Calculated properties

Formula; Symmetry; System; observed; Theory; Result
(001) bct indium metal surface; -; 15.7-Å-thick slab; In (I4/mmm): work function 4.2 eV; DFT (PBEsol); work function Φ 4.0 eV
MoSeTe; Pnma, orthorhombic; 2D slab, 1-layer-thick film; -; DFT-LDA; cleaving energy 0.4 J/m²
SnGeSi4; P-1, triclinic; -; -; DFT (PBEsol); "unit-cell edge length a 6.904 angstrom; b-axis lattice constant 6.910 angstrom; unit-cell edge length c 6.920 angstrom"
ZrHfP2ICl; -; 2D slab; -; DFT (r2SCAN); electron affinity 4.4 eV